r2SCAN run on Ag6CaSr2, slab cut parallel to the (10-10) plane, about 7 Å thick ({11-20} on the underlying hexagonal axes) (remark: doubtful: the k-mesh, or the interpolation on it, may be too coarse) finished: density of states within about 0.2 eV of the Fermi energy = 0.322 states/eV per atom
LDA run on CuAg2Mg (space group I-4m2, No. 119) finished: density of states within about 0.2 eV of the Fermi energy = 0.288 states/eV per atom, mean Fermi speed = 12.51 10⁵ m/s
r2SCAN run on SnTaSe2 (space group P63/mmc, No. 194), (11-20) slab, 8.5 Å film (remark: doubtful) finished: density of states within about 0.2 eV of the Fermi energy = 0.321 states/eV per atom
r²SCAN+SOC run on Sc5PtAu4 (space group P4/mmm), (101) surface, 6.6 Å film finished: density of states within about 0.2 eV of the Fermi energy = 0.722 states/eV per atom
HLE17 run on AuSrAs (space group I41md, No. 109) finished: density of states within about 0.2 eV of the Fermi energy = 0.059 states/eV per atom
PBEsol run on Cu7Ag3 (space group Pmmm, No. 47), (110) slab, 8.1 Å film (remark: doubtful) finished: density of states within about 0.2 eV of the Fermi energy = 0.314 states/eV per atom
LDA run on Ti5Sb (space group Cmmm, No. 65), (100) slab, 12.0 Å film finished: density of states within about 0.2 eV of the Fermi energy = 1.360 states/eV per atom
HISS run on Zn2HfSc (space group Fm-3m, No. 225), (110) slab, 6.9 Å film finished: density of states within about 0.2 eV of the Fermi energy = 0.649 states/eV per atom
r2SCAN run on CoCr2Ge (space group F-43m, No. 216), (110) slab, 6.0 Å film (remark: doubtful) finished: density of states within about 0.2 eV of the Fermi energy = 0.704 states/eV per atom, spin polarisation in the vicinity of the Fermi level = 24.39 %, largest on-site spin moment = 3.652 μ_B
r2SCAN run on CoPt2Cu (space group I4/mmm), (100) surface, 3.8 Å film finished: density of states within about 0.2 eV of the Fermi energy = 0.846 states/eV per atom, spin polarisation in the vicinity of the Fermi level = -56.86 %, largest on-site spin moment = 2.292 μ_B
optB88-vdW run on ZrPd2Al5 (space group I4/mmm), (100) surface, 8.2 Å film finished: density of states within about 0.2 eV of the Fermi energy = 0.446 states/eV per atom
HISS+SOC run on RhWV2 (space group P4/mmm, No. 123), (110) slab, 6.4 Å film finished: density of states within about 0.2 eV of the Fermi energy = 0.521 states/eV per atom
GAM run on Ag8Au (space group I4/mmm, No. 139) finished: density of states within about 0.2 eV of the Fermi energy = 0.255 states/eV per atom
HSE06 run on InPd2Mg3 (space group P4/mmm, No. 123), (110) slab, 4.4 Å film finished: density of states within about 0.2 eV of the Fermi energy = 0.538 states/eV per atom
rMS-RPBEl run on K2N2F (space group C2/m, No. 12), (010) slab, 7.6 Å film finished: density of states within about 0.2 eV of the Fermi energy = 0.668 states/eV per atom
HSE12 run on In2AuPd (space group P4/mmm, No. 123), (110) slab, 4.7 Å film (remark: doubtful: the k-mesh, or the interpolation on it, may be too coarse) finished: density of states within about 0.2 eV of the Fermi energy = 0.203 states/eV per atom
LDA run on AlCuNiTi (space group F-43m, No. 216), (110) slab, 10.4 Å film finished: density of states within about 0.2 eV of the Fermi energy = 0.689 states/eV per atom
rMS-RPBEl run on Zr2Ti2CrN5 (space group I4/mmm), (110) surface, 8.7 Å film finished: density of states within about 0.2 eV of the Fermi energy = 0.352 states/eV per atom, spin polarisation in the vicinity of the Fermi level = -11.22 %, largest on-site spin moment = 3.424 μ_B
PBEsol run on Ni3La2Si2 (space group C2/m, No. 12), (110) slab, 10.4 Å film finished: density of states within about 0.2 eV of the Fermi energy = 0.780 states/eV per atom
HSE06 run on Ni5Rh4, slab cut parallel to the (100) plane, about 8 Å thick ({110} on the underlying cubic axes), with Co for the outermost Ni finished: density of states within about 0.2 eV of the Fermi energy = 0.314 states/eV per atom, spin polarisation in the vicinity of the Fermi level = -23.35 %, largest on-site spin moment = 2.326 μ_B
HSE06 run on La5AgZn4, (110) film, about 8 Å thick, with Au for the outermost Ag finished: density of states within about 0.2 eV of the Fermi energy = 0.645 states/eV per atom
HSE06 run on HfLaGe3 (space group P63/mmc, No. 194), (11-20) slab, 9.6 Å film finished: density of states within about 0.2 eV of the Fermi energy = 0.267 states/eV per atom
r²SCAN+rVV10 run on NiCu3 (space group P4/mmm), (110) surface, 3.5 Å film (remark: doubtful) finished: density of states within about 0.2 eV of the Fermi energy = 0.615 states/eV per atom
r2SCAN run on Zr3Hf2C5 (space group C2/m, No. 12), (100) slab, 14.2 Å film finished: density of states within about 0.2 eV of the Fermi energy = 0.348 states/eV per atom